Computed values

DFT (PBEsol) run on hieratite (potassium hexafluorosilicate), neutral interstitial H, 36-atom host supercell finished: total spin moment per cell = 1 μ_B
DFT (PBEsol) run on MnFe6 [C2/m, No. 12], (001) surface plane, 7.2 Å thick (remark: doubtful) finished: surface energy per unit area = 3.8 J/m2